Calculated properties

| Compound | System | Theory | Remark | Result |
|---|---|---|---|---|
| amorphous InGaZnO4 of low density (5.53 g/cm³) | O atom (of those within 4 Å) whose 1s level changes most at an O vacancy (charge 0) | r2SCAN with a full core hole | such values missed their lab check; a learned potential made the glass; some sites may ionize in a larger cell; some sites include a lasting rearrangement of the glass | mean O K-edge leading-edge position at 0.25 Mb for the 4 sites with 1 In and 2 Ga in the first coordination shell (1 eV broadening, calibrated to the experimental ZnO peak position) 532.32 eV; onset energy E_onset of the O K absorption edge at 0.25 Mb (average of the 7 sites with a first coordination shell of 1 In, 1 Ga and 1 Zn, 1 eV broadening, calibrated against the measured ZnO peak) 531.66 eV; O K-edge XAS centroid (528–548 eV, 1 eV broadening, calibrated to the measured ZnO peak, averaged over 32 sites) 538.54 eV; lowest of 32 site-resolved oxygen K-edge absorption centroids (taken from 528 to 548 eV, spectra broadened by 1 eV and calibrated to the experimental ZnO peak) 538.03 eV; highest O K-edge XAS centroid among 32 sites (528–548 eV window, 1 eV broadening, aligned to the experimental peak of ZnO) 539.03 eV; site-to-site scatter of the normalized first moment of the O K-edge absorption spectrum (1σ, 32 sites) 0.28 eV |
| amorphous InGaO_x (In/Ga = 1/5) | O atom (neighbours Ga at 1.82 Å (which has 4 O), Ga at 1.96 Å (5 O), In at 2.04 Å (5 O)), defect-free, melt-quenched sample 3, broadened by 1 eV, energy scale aligned to the experimental peak of ZnO | r2SCAN with a full core hole | such values missed their lab check; a learned potential made the glass | oxygen K-edge XAS onset (0.25 Mb cross-section threshold) 532.14 eV; absorption-weighted mean photon energy ⟨E⟩ at the O K edge from 528 to 548 eV 538.96 eV; energy position of peak 1 of 2 in the O K-edge X-ray absorption near-edge structure 534.8 eV; O K-edge absorption peak energy (2nd of 2 peaks) 539.5 eV |
| amorphous InZnO_x (In/Zn = 2/1) | O atom (neighbours Zn at 1.94 Å (which has 4 O), Zn at 2.05 Å (4 O), In at 2.16 Å (6 O), In at 2.33 Å (6 O)), defect-free, melt-quenched sample 1, broadened by 1 eV, energy scale aligned to the experimental peak of ZnO | r2SCAN with a full core hole | such values missed their lab check; a learned potential made the glass | oxygen K-edge XAS onset (0.25 Mb cross-section threshold) 531.78 eV; absorption-weighted mean photon energy ⟨E⟩ at the O K edge from 528 to 548 eV 538.11 eV; position of the only O K-edge absorption peak 533.9 eV |
| amorphous In-Ga-Zn oxide (In:Ga:Zn = 1:4:1) | O atom (neighbours Ga at 1.84 Å (which has 4 O), Ga at 1.86 Å (4 O), Zn at 2.01 Å (4 O); 2.18 Å from the defect) at an O vacancy (charge +2; the missing O was bonded to 2 Ga and 1 Zn; nearest metals Ga at 2.0 Å, Ga at 2.3 Å, Ga at 2.6 Å, Zn at 2.7 Å and In at 3.4 Å), 1 eV broadening, energy scale calibrated to ZnO's measured peak | LAK with a full core hole on r2SCAN geometries | such values missed their lab check; a learned potential made the glass; includes a lasting rearrangement of the glass | oxygen K-edge XAS onset (0.25 Mb cross-section threshold) 532.34 eV; absorption-weighted mean photon energy ⟨E⟩ at the O K edge from 528 to 548 eV 538.76 eV; energy position of peak 1 of 2 in the O K-edge X-ray absorption near-edge structure 535.1 eV; O K-edge absorption peak energy (2nd of 2 peaks) 538.2 eV |
| amorphous GaZnO_x (Ga/Zn = 2/1) | O atom (neighbours Ga at 1.83 Å (which has 4 O), Ga at 1.87 Å (5 O), Zn at 1.98 Å (4 O)), defect-free, melt-quenched sample 3, broadened by 1 eV, energy scale aligned to the experimental peak of ZnO | r2SCAN with a full core hole | such values missed their lab check; a learned potential made the glass | oxygen K-edge XAS onset (0.25 Mb cross-section threshold) 532.71 eV; absorption-weighted mean photon energy ⟨E⟩ at the O K edge from 528 to 548 eV 538.78 eV; energy position of peak 1 of 2 in the O K-edge X-ray absorption near-edge structure 534.4 eV; O K-edge absorption peak energy (2nd of 2 peaks) 538.2 eV |
| amorphous GaZnO_x (Ga/Zn = 1/1) | O atom (neighbours Ga at 1.86 Å (which has 4 O), Ga at 1.94 Å (3 O), Zn at 1.94 Å (4 O); 3.08 Å from the defect) at an O vacancy (charge 0; the missing O was bonded to 1 Ga and 2 Zn; nearest metals Ga at 1.4 Å, Zn at 1.6 Å, Zn at 2.2 Å, Ga at 3.1 Å and Ga at 3.5 Å), broadening of 1 eV, energy axis shifted so the ZnO peak matches experiment | r2SCAN with half a core hole | such values missed their lab check; a learned potential made the glass | oxygen K-edge XAS onset (0.25 Mb cross-section threshold) 532.12 eV; absorption-weighted mean photon energy ⟨E⟩ at the O K edge from 528 to 548 eV 538.82 eV; energy position of peak 1 of 2 in the O K-edge X-ray absorption near-edge structure 534.1 eV; O K-edge absorption peak energy (2nd of 2 peaks) 538.0 eV |
| amorphous In-Ga-Zn oxide (In:Ga:Zn = 3:2:1) | hydroxyl's O at interstitial H (charge +1) | r2SCAN with a full core hole | such values missed their lab check; a learned potential made the glass; some sites include a lasting rearrangement of the glass | mean O K-edge absorption onset over 32 sites (cross-section threshold 0.25 Mb, 1 eV broadening, calibrated to the measured ZnO peak) 533.47 eV; minimum O K-edge absorption onset over 32 sites (cross-section threshold 0.25 Mb, 1 eV broadening, calibrated to the measured ZnO peak) 532.47 eV; photon energy at which the O K-edge absorption cross-section rises to 0.25 Mb (highest of 32 sites, 1 eV broadening, calibrated on the experimental ZnO peak) 534.13 eV; site-to-site variation in the oxygen K-edge onset (1σ, 32 sites) 0.35 eV; mean O K-edge leading-edge position at 0.25 Mb for the 3 sites with 1 Ga and 1 Zn in the first coordination shell (1 eV broadening, calibrated to the experimental ZnO peak position) 533.71 eV; 4-site average of the K-shell photoabsorption threshold E_th of O in 2-fold In coordination (0.25 Mb crossing, 1 eV smearing, calibrated to the experimental ZnO peak position) 533.09 eV |
| amorphous InGaO_x (In/Ga = 1/2) | O atom (neighbours In at 2.06 Å (which has 5 O), Ga at 2.06 Å (5 O), Ga at 2.07 Å (5 O), In at 2.23 Å (6 O)), defect-free, melt-quenched sample 5, broadened by 1 eV, energy scale aligned to the experimental peak of ZnO | LAK with a full core hole on r2SCAN geometries | such values missed their lab check; a learned potential made the glass | oxygen K-edge XAS onset (0.25 Mb cross-section threshold) 531.93 eV; absorption-weighted mean photon energy ⟨E⟩ at the O K edge from 528 to 548 eV 538.58 eV; energy position of peak 1 of 3 in the O K-edge X-ray absorption near-edge structure 533.5 eV; O K-edge absorption peak energy (2nd of 3 peaks) 539.3 eV; E_peak (O K-edge absorption, peak 3 of 3) 541.4 eV |
| amorphous GaZnO_x (Ga/Zn = 5/1) | O atom (of a hydroxyl; neighbours Ga at 1.91 Å (which has 5 O), Ga at 1.91 Å (6 O); H at 0.971 Å; 0.97 Å from the defect) at interstitial H (charge +1; as a hydroxyl; nearest metals Ga at 2.3 Å, Ga at 2.4 Å, Ga at 2.7 Å, Ga at 2.9 Å and Ga at 3.1 Å), broadening of 1 eV, energy axis shifted so the ZnO peak matches experiment | r2SCAN with half a core hole | such values missed their lab check; a learned potential made the glass | oxygen K-edge XAS onset (0.25 Mb cross-section threshold) 534.84 eV; absorption-weighted mean photon energy ⟨E⟩ at the O K edge from 528 to 548 eV 540.78 eV; energy position of peak 1 of 2 in the O K-edge X-ray absorption near-edge structure 537.4 eV; O K-edge absorption peak energy (2nd of 2 peaks) 541.0 eV |
| amorphous In-Ga-Zn oxide (In:Ga:Zn = 3:1:1) | O atom (neighbours Zn at 2.06 Å (which has 4 O), In at 2.14 Å (6 O), In at 2.20 Å (5 O), In at 2.22 Å (5 O); 2.68 Å from the defect) at an O vacancy (charge +2; the missing O was bonded to 2 In and 2 Zn; nearest metals Zn at 2.2 Å, In at 2.5 Å, Zn at 2.6 Å, In at 2.7 Å and Zn at 3.6 Å), 1 eV broadening, energy scale calibrated to ZnO's measured peak | r2SCAN with half a core hole | such values missed their lab check; a learned potential made the glass | oxygen K-edge XAS onset (0.25 Mb cross-section threshold) 531.39 eV; absorption-weighted mean photon energy ⟨E⟩ at the O K edge from 528 to 548 eV 538.08 eV; energy position of peak 1 of 3 in the O K-edge X-ray absorption near-edge structure 534.0 eV; O K-edge absorption peak energy (2nd of 3 peaks) 537.3 eV; E_peak (O K-edge absorption, peak 3 of 3) 539.0 eV |
| amorphous InGaO_x (In/Ga = 2/1) | random O atom, defectless | r2SCAN with half a core hole | such values missed their lab check; a learned potential made the glass | 7-site average of the K-shell photoabsorption threshold E_th of O in 3-fold In coordination (0.25 Mb crossing, 1 eV smearing, calibrated to the experimental ZnO peak position) 531.05 eV; mean O K-edge leading-edge position at 0.25 Mb for the 18 sites with 3 In and 1 Ga in the first coordination shell (1 eV broadening, calibrated to the experimental ZnO peak position) 531.87 eV; 12-site average of the K-shell photoabsorption threshold E_th of O in 4-fold In coordination (0.25 Mb crossing, 1 eV smearing, calibrated to the experimental ZnO peak position) 531.50 eV; mean O K-edge leading-edge position at 0.25 Mb for the 6 sites with 1 In and 2 Ga in the first coordination shell (1 eV broadening, calibrated to the experimental ZnO peak position) 532.45 eV; O K-edge XAS centroid (528–548 eV, 1 eV broadening, calibrated to the measured ZnO peak, averaged over 64 sites) 538.65 eV; lowest of 64 site-resolved oxygen K-edge absorption centroids (taken from 528 to 548 eV, spectra broadened by 1 eV and calibrated to the experimental ZnO peak) 537.93 eV |
| amorphous 4:1:1 indium-gallium-zinc oxide | O atom (neighbours In at 2.13 Å (which has 6 O), In at 2.14 Å (6 O), In at 2.21 Å (6 O)), defect-free, melt-quenched sample 1, broadened by 1 eV, energy scale aligned to the experimental peak of ZnO | r2SCAN with a full core hole | such values missed their lab check; a learned potential made the glass | oxygen K-edge XAS onset (0.25 Mb cross-section threshold) 531.17 eV; absorption-weighted mean photon energy ⟨E⟩ at the O K edge from 528 to 548 eV 537.77 eV; energy position of peak 1 of 2 in the O K-edge X-ray absorption near-edge structure 533.1 eV; O K-edge absorption peak energy (2nd of 2 peaks) 536.7 eV |
| amorphous In-Zn oxide (In:Zn = 1:1) | O atom (of a hydroxyl; neighbours Zn at 2.18 Å (which has 5 O), In at 2.24 Å (5 O), In at 2.25 Å (5 O); H at 0.986 Å; 0.99 Å from the defect) at interstitial H (charge +1; as a hydroxyl; nearest metals Zn at 2.3 Å, Zn at 2.3 Å, Zn at 2.6 Å, In at 2.6 Å and In at 2.8 Å), 1 eV broadening, energy scale calibrated to ZnO's measured peak | r2SCAN with a full core hole | such values missed their lab check; a learned potential made the glass | oxygen K-edge XAS onset (0.25 Mb cross-section threshold) 532.88 eV; absorption-weighted mean photon energy ⟨E⟩ at the O K edge from 528 to 548 eV 539.39 eV; position of the only O K-edge absorption peak 538.6 eV |
| amorphous InZnO_x (In/Zn = 5/1) | O atom (neighbours In at 2.10 Å (which has 5 O), In at 2.11 Å (6 O), In at 2.15 Å (5 O)), defect-free, melt-quenched sample 7, broadened by 1 eV, energy scale aligned to the experimental peak of ZnO | LAK with a full core hole on r2SCAN geometries | such values missed their lab check; a learned potential made the glass | oxygen K-edge XAS onset (0.25 Mb cross-section threshold) 531.09 eV; absorption-weighted mean photon energy ⟨E⟩ at the O K edge from 528 to 548 eV 538.31 eV; energy position of peak 1 of 3 in the O K-edge X-ray absorption near-edge structure 532.9 eV; O K-edge absorption peak energy (2nd of 3 peaks) 537.5 eV; E_peak (O K-edge absorption, peak 3 of 3) 543.9 eV |
| amorphous InGaO_x (In/Ga = 3/1) | O atom (of those within 4 Å) whose 1s level changes most at an O vacancy (charge 0) | r2SCAN with a full core hole | such values missed their lab check; a learned potential made the glass; some sites may ionize in a larger cell; some sites aren't minima in HSE06; some sites include a lasting rearrangement of the glass | mean O K-edge absorption onset over 28 sites (cross-section threshold 0.25 Mb, 1 eV broadening, calibrated to the measured ZnO peak) 531.40 eV; minimum O K-edge absorption onset over 28 sites (cross-section threshold 0.25 Mb, 1 eV broadening, calibrated to the measured ZnO peak) 529.87 eV; photon energy at which the O K-edge absorption cross-section rises to 0.25 Mb (highest of 28 sites, 1 eV broadening, calibrated on the experimental ZnO peak) 532.19 eV; site-to-site variation in the oxygen K-edge onset (1σ, 28 sites) 0.48 eV; mean O K-edge leading-edge position at 0.25 Mb for the 10 sites with 2 In and 1 Ga in the first coordination shell (1 eV broadening, calibrated to the experimental ZnO peak position) 531.46 eV; mean O K-edge leading-edge position at 0.25 Mb for the 3 sites with 2 In and 2 Ga in the first coordination shell (1 eV broadening, calibrated to the experimental ZnO peak position) 531.65 eV |
| amorphous 2:1:3 indium-gallium-zinc oxide | O atom (of a hydroxyl; neighbours Zn at 2.06 Å (which has 4 O), In at 2.28 Å (5 O), In at 2.38 Å (5 O); H at 0.981 Å; 0.98 Å from the defect) at interstitial H (charge +1; as a hydroxyl; nearest metals Zn at 2.4 Å, In at 2.7 Å, In at 2.7 Å, Zn at 2.9 Å and Zn at 3.0 Å), broadening of 1 eV, energy axis shifted so the ZnO peak matches experiment | r2SCAN with half a core hole | such values missed their lab check; a learned potential made the glass | oxygen K-edge XAS onset (0.25 Mb cross-section threshold) 533.36 eV; absorption-weighted mean photon energy ⟨E⟩ at the O K edge from 528 to 548 eV 539.75 eV; energy position of peak 1 of 2 in the O K-edge X-ray absorption near-edge structure 535.3 eV; O K-edge absorption peak energy (2nd of 2 peaks) 538.8 eV |
| amorphous InZnO_x (In/Zn = 1/3) | O atom (neighbours Zn at 2.06 Å (which has 3 O), In at 2.12 Å (5 O), In at 2.17 Å (5 O), In at 2.33 Å (6 O); 2.72 Å from the defect) at an O vacancy (charge 0; the missing O was bonded to 1 In and 3 Zn; nearest metals Zn at 1.6 Å, Zn at 1.8 Å, Zn at 1.8 Å, In at 2.6 Å and Zn at 3.1 Å), broadening of 1 eV, energy axis shifted so the ZnO peak matches experiment | r2SCAN with half a core hole | such values missed their lab check; a learned potential made the glass | oxygen K-edge XAS onset (0.25 Mb cross-section threshold) 530.99 eV; absorption-weighted mean photon energy ⟨E⟩ at the O K edge from 528 to 548 eV 538.23 eV; energy position of peak 1 of 2 in the O K-edge X-ray absorption near-edge structure 532.9 eV; O K-edge absorption peak energy (2nd of 2 peaks) 540.4 eV |
| amorphous GaZnO_x (Ga/Zn = 1/2) | O atom (neighbours Ga at 1.85 Å (which has 4 O), Ga at 1.91 Å (3 O), Zn at 1.94 Å (4 O); 3.21 Å from the defect) at an O vacancy (charge 0; the missing O was bonded to 3 Ga; nearest metals Ga at 1.4 Å, Ga at 1.7 Å, Ga at 2.4 Å, Zn at 3.4 Å and Zn at 3.7 Å), broadening of 1 eV, energy axis shifted so the ZnO peak matches experiment | LAK with a full core hole on r2SCAN geometries | such values missed their lab check; a learned potential made the glass; includes a lasting rearrangement of the glass | oxygen K-edge XAS onset (0.25 Mb cross-section threshold) 532.48 eV; absorption-weighted mean photon energy ⟨E⟩ at the O K edge from 528 to 548 eV 538.49 eV; energy position of peak 1 of 2 in the O K-edge X-ray absorption near-edge structure 534.0 eV; O K-edge absorption peak energy (2nd of 2 peaks) 536.3 eV |
| Ga2O3 (amorphous) | O atom (of a hydroxyl; neighbours Ga at 1.87 Å (which has 4 O), Ga at 1.98 Å (5 O); H at 0.967 Å; 0.97 Å from the defect) at interstitial H (charge +1; as a hydroxyl; nearest metals Ga at 2.4 Å, Ga at 2.4 Å, Ga at 2.8 Å, Ga at 3.0 Å and Ga at 3.3 Å), broadening of 1 eV, energy axis shifted so the ZnO peak matches experiment | r2SCAN with half a core hole | such values missed their lab check; a learned potential made the glass | oxygen K-edge XAS onset (0.25 Mb cross-section threshold) 534.52 eV; absorption-weighted mean photon energy ⟨E⟩ at the O K edge from 528 to 548 eV 540.66 eV; energy position of peak 1 of 5 in the O K-edge X-ray absorption near-edge structure 537.1 eV; O K-edge absorption peak energy (2nd of 5 peaks) 539.1 eV; E_peak (O K-edge absorption, peak 3 of 5) 540.7 eV; energy of the 4th of 5 peaks in the oxygen K-edge X-ray absorption spectrum 543.2 eV |
| amorphous 2:3:1 indium-gallium-zinc oxide | O atom (neighbours Ga at 1.85 Å (which has 4 O), In at 2.10 Å (6 O), In at 2.12 Å (5 O)), defect-free, melt-quenched sample 4, broadened by 1 eV, energy scale aligned to the experimental peak of ZnO | r2SCAN with half a core hole | such values missed their lab check; a learned potential made the glass | oxygen K-edge XAS onset (0.25 Mb cross-section threshold) 531.62 eV; absorption-weighted mean photon energy ⟨E⟩ at the O K edge from 528 to 548 eV 538.81 eV; energy position of peak 1 of 3 in the O K-edge X-ray absorption near-edge structure 533.1 eV; O K-edge absorption peak energy (2nd of 3 peaks) 538.1 eV; E_peak (O K-edge absorption, peak 3 of 3) 544.7 eV |
| amorphous 1:3:6 indium-gallium-zinc oxide | O atom (neighbours Zn at 1.92 Å (which has 4 O), Zn at 1.99 Å (4 O), Zn at 2.07 Å (5 O), In at 2.14 Å (5 O)), defect-free, melt-quenched sample 7, broadened by 1 eV, energy scale aligned to the experimental peak of ZnO | r2SCAN with a full core hole | such values missed their lab check; a learned potential made the glass | oxygen K-edge XAS onset (0.25 Mb cross-section threshold) 531.92 eV; absorption-weighted mean photon energy ⟨E⟩ at the O K edge from 528 to 548 eV 538.63 eV; energy position of peak 1 of 3 in the O K-edge X-ray absorption near-edge structure 533.9 eV; O K-edge absorption peak energy (2nd of 3 peaks) 536.5 eV; E_peak (O K-edge absorption, peak 3 of 3) 541.8 eV |
| amorphous In-Ga-Zn oxide (In:Ga:Zn = 3:1:2) | O atom (neighbours Ga at 1.89 Å (which has 5 O), In at 2.14 Å (6 O), In at 2.21 Å (6 O), In at 2.37 Å (5 O)), defect-free, quenched sample 7, 1 eV broadening, energy scale calibrated to ZnO's measured peak | r2SCAN with a full core hole | such values missed their lab check; a learned potential made the glass | oxygen K-edge XAS onset (0.25 Mb cross-section threshold) 531.86 eV; absorption-weighted mean photon energy ⟨E⟩ at the O K edge from 528 to 548 eV 538.57 eV; energy position of peak 1 of 3 in the O K-edge X-ray absorption near-edge structure 533.8 eV; O K-edge absorption peak energy (2nd of 3 peaks) 536.0 eV; E_peak (O K-edge absorption, peak 3 of 3) 538.8 eV |